DFT results

According to PBEsol, AgAlSiTe4 (I-4) has a K_0 of 34 GPa. At the PET-MAD-S 1.6 (machine-learned potential) level, AuSbS2 (P-1) shows a K_0 of 21 GPa. At the PBEsol level, Mg6La2Ge3 (P-62m) shows a K_0 of 55 GPa. At the r²SCAN level, Sr4Cu4Bi3Sb (Imm2) shows a K_0 of 48 GPa. At the PBEsol level, CaSb2O4 (C2/m) shows a K_0 of 47 GPa. According to HSE06, Sr2Cu3Ga4Ge (P-4m2) has a K_0 of 62 GPa. According to PET-OMAD-S (machine-learned potential), Ga2PSb (Pmn2_1) has a K_0 of 61 GPa. According to MACE-MPA-0 (machine-learned potential), Sc7Ga5Ge6O30 (P1) has a K_0 of 137 GPa. According to r²SCAN, ScCo2Al (Pm-3m) (remark: doubtful: the cells may be in different spin or electronic states, so their differences needn't come from the stated change) has a K_0 of 157 GPa. At the PBEsol level, TiNbGe (P4/nmm) shows a K_0 of 170 GPa. At the PBEsol level, MgZn2HgSTe3 (Amm2) shows a K_0 of 47 GPa. According to PET-OMat-S+D3(BJ) (machine-learned potential), Cd3HgSe2Te2 (Amm2) has a K_0 of 43 GPa.